Formula; Symmetry; Case; Theory; Result
rock-salt InN; Fm-3m; (001) surface, 7.0 Å film; DFT (PBEsol); "average nearest-neighbor distance 2.302 Å; z_max − z_min of the slab's atomic positions 4.613 Å; minimum atomic pair distance r_min 2.298 Å"
ZrGeO4; -; (001) film, about 10 Å thick; DFT (r2SCAN); conduction band minimum below the vacuum level 3.37 eV
NiPtGeSi; -; thin (010)-oriented layer, approx. thickness 12 Å, Ir instead of the outermost Pt; WC; work function φ 4.84 eV
3R-MoS2; R3m; freestanding sheet, 3-layer stack; HSE06@PBE; calculated Eg (direct) 2.086 eV